DFT results

Q: What does MS1 give for neutral V(S) in Pd3Sb2S2 in I213, cubic (28-site supercell, all Δμ = 0 relative to the elemental phases) (remark: doubtful: it includes the strain energy of another functional's geometry)?
A: The energy of formation is 1.2 eV.

Task: estimate the r2SCAN result for a CoCu(11-20) slab in R-3m, rhombohedral (5.0 Å thick).
Answer: magnetization M 1.0 Bohr magnetons per atom

Q: What does LDA give for the (10-10) surface of PbSe in P63/mmc (14.6 Å film) (remark: doubtful: it includes the strain energy of another functional's geometry)?
A: The γ_surf is 0.4 J m⁻².

Task: estimate the r2SCAN result for LaAl in Cmcm, orthorhombic.
Answer: density of states N(E) averaged over approximately EF ± 0.4 eV 0.600 states/eV per atom